Computed values

[DFT (r2SCAN)] Sr2NiGe3 (Fmmm), (010) surface, ISPIN = 1: work function = 2.0 eV
[DFT (r2SCAN)] Sc3ZnGa2 (P-3m1): shear modulus = 47 GPa, Young's modulus = 118 GPa
[the study of a defect (r2SCAN, against HSE06's band edges, with one trapped carrier's self-interaction removed)] MgZn2Se3 (Cc), Cu on the Zn site (Cu_Zn): defect's formation energy in mid-gap, under the growth that favours it = 0.24 eV
[DFT (r2SCAN)] Lu2IrIn (Fm-3m), (311) surface (remark: perhaps lowered by a distortion): surface energy = 1.1 J/m²
[DFT (r2SCAN)] Cu7Zn4Sn (P-1): density = 8.77 g/cm³, energy above competing phases = 59 meV/atom, cohesive energy = 3.06 eV/atom, states at Fermi level = 0.23 per eV per atom
[DFT (r2SCAN)] Sc2NiIr5B2 (P4/mbm), (311) surface, no spin: surface energy = 2.3 J/m²
[r2SCAN+rVV10] Mn2VO5 (Pnma), (001) surface: surface energy = 0.9 J/m²
[hybrid DFT (HSE06)] CaTa2O4 (Pbcm): net moment = 0.0 μB per atom
[derived from HSE06, and from the study of doping limits (r2SCAN, against HSE06's band edges)] KZnP (P63/mmc): span between the two doping limits = 2.82 eV
[DFT (r2SCAN)] Pt7Sn8RuS8 (P1): density = 9.50 g/cm³, energy above competing phases = 57 meV/atom, cohesive energy = 4.58 eV/atom
[DFT (r2SCAN)] Y5Al3 (P63/mcm): elongation of the equilibrium shape = 1, flatness of the equilibrium shape = 1.144, share of the equilibrium shape on its main form of face = 22 %, mean surface energy of the equilibrium shape = 1.08 J/m², formation energy of a 5 nm particle = -0.106 eV per atom, sphericity of the equilibrium shape = 0.98
[r2SCAN+U] Bi2NiO6 (P4_2/mnm), (110) surface: surface energy = 0.9 J/m²